Calculations on tetragonal Au2MgSe4 (space group #88) with r²SCAN+D3(BJ) (remark: doubtful: it includes the strain energy of another functional's geometry) yield a ΔEf of -0.5 eV per atom.

Calculations on rhombohedral CdCa2SO6 (space group #148) with r²SCAN+D3(BJ)-ATM yield a directionally averaged hole effective mass (harmonic mean) of 2.465 mₑ.

Calculations on Sn2SSeTe2 (space group P3m1) (+1% biaxial strain in the (0001) plane) with rVV10 (remark: doubtful: it relaxed to a cell whose proportions differ from the given one's by over 8%) yield a mean atomic volume of 29 Å³/atom.

Calculations on hexagonal HfSiC2 (space group #186) with DFT-r2SCAN yield a ΔEf of -0.2 eV per atom.